Computed values

Formula; Case; Method; OH kinetic energy perpendicular to the surface at 6.49 fs [eV]; OH kinetic energy perpendicular to the surface at 13.42 fs [eV]; OH kinetic energy perpendicular to the surface at 19.66 fs [eV]; OH kinetic energy perpendicular to the surface at 27.79 fs [eV]; OH kinetic energy perpendicular to the surface at 36.62 fs [eV]; OH kinetic energy perpendicular to the surface at 45.62 fs [eV]
rearranged form of hydroxylated hexagonal La2O3(0001), with OH; recoil ejection of OH from the surface, kick along the outward normal to the group OH as a whole, which has 2 O-La bonds to the surface and whose O lies 0.76 Å below the highest atom, 1.20 nm² cell at 0 K, one trajectory after a recoil of 6.239 eV; r²SCAN molecular dynamics; 5.72; 4.80; 4.08; 3.36; 2.81; 2.42